Calculated properties

With r²SCAN+rVV10, we obtain for Al2Pt2RaLi (P-3m1) a magnetic moment of 0.00 μB per atom.
Calculations on Be4NdKP4 (P-3m1) with DFT (r2SCAN) (remark: 4f moments left out) yield a magnetic moment of 0.00 μB per atom.
Calculations on TbLiCl4 (I41/a) with r²SCAN+rVV10 (remark: 4f moments left out) yield a magnetic moment of 0.00 μB per atom.
Calculations on NbTl3S4 (I-43m) with r²SCAN+rVV10 yield a magnetic moment of 0.00 μB per atom.
Calculations on SnICl (P4/nmm) with r²SCAN+rVV10 yield a magnetic moment of 0.00 μB per atom.
With r²SCAN+rVV10, we obtain for Cs2HfF6 (cesium hexafluorohafnate) (P-3m1) a magnetic moment of 0.00 μB per atom.
With DFT (r2SCAN), we obtain for Au2Th (P6/mmm) a magnetic moment of 0.00 μB per atom.
With r²SCAN+rVV10, we obtain for InBa2SbTe5 (Cmc21) a magnetic moment of 0.00 μB per atom.
Calculations on Ti2CCl2 (R-3m) with r²SCAN+rVV10 yield a magnetic moment of 0.00 μB per atom.
Calculations on SnRu2Y2C (Immm) with DFT (PBEsol) yield a magnetic moment of 0.00 μB per atom.
With r²SCAN+rVV10, we obtain for Au3In2 (P-3m1) a magnetic moment of 0.00 μB per atom.
Calculations on CsAgN2O6 (C2/m) with DFT (r2SCAN) yield a magnetic moment of 0.00 μB per atom.
Calculations on SnPdF8 (C2/m) with r²SCAN+rVV10 yield a magnetic moment of 0.00 μB per atom.
With DFT (r2SCAN), we obtain for Ti2CN (R-3m) a magnetic moment of 0.00 μB per atom.
Calculations on ZnCu3ErBa (P3m1) with DFT (r2SCAN) (remark: 4f moments left out) yield a magnetic moment of 0.00 μB per atom.
With optB86b-vdW, we obtain for GaTlF6 (P312) a magnetic moment of 0.00 μB per atom.
With DFT (r2SCAN), we obtain for VCoNi2 (Ama2) a magnetic moment of 0.00 μB per atom.
Calculations on W6Sc3MgN12 (P312) with DFT (r2SCAN) yield a magnetic moment of 0.00 μB per atom.
With DFT (r2SCAN), we obtain for MgMoO4·H2O (Fddd) a magnetic moment of 0.00 μB per atom.
With DFT (r2SCAN), we obtain for PdSc (Pm-3m) a magnetic moment of 0.00 μB per atom.
With DFT (r2SCAN), we obtain for Ni4La3Si4 (I4/mmm) a magnetic moment of 0.00 μB per atom.
Calculations on Hf2IrPt5 (P-62m) with DFT (r2SCAN) yield a magnetic moment of 0.00 μB per atom.
Calculations on Zr3ICl2 (C2/m) with optB86b-vdW yield a magnetic moment of 0.00 μB per atom.
Calculations on Rh15PdCd7LiO32 (Cm) with DFT (r2SCAN) yield a magnetic moment of 0.00 μB per atom.
Calculations on full-Heusler FeCo2Ge with DFT (r2SCAN) yield a magnetic moment of 1.50 μB per atom. Measurements on FeCo2Ge (Fm-3m) find a saturation moment per atom of 1.39 μB (at 4.2 or 5 K).
With DFT (r2SCAN), we obtain for GaIr3Ba4 (P-3m1) a magnetic moment of 0.00 μB per atom.
Calculations on Sr3Ti2Nb2O12 (R3) with DFT (r2SCAN) yield a magnetic moment of 0.00 μB per atom.
Calculations on MgCa2O2Cl2 (I4/mmm) with r²SCAN+rVV10 yield a magnetic moment of 0.00 μB per atom.
Calculations on tetragonal barium tetrafluorostannate with r²SCAN+rVV10 yield a magnetic moment of 0.00 μB per atom.
Calculations on Rh7Ga8 (Pm-3m) with DFT (r2SCAN) yield a magnetic moment of 0.00 μB per atom.
Calculations on AuCa3 (Pnma) with DFT (PBE) yield a magnetic moment of 0.00 μB per atom.
With DFT (r2SCAN), we obtain for Ba2AcNbO6 (R-3) a magnetic moment of 0.00 μB per atom.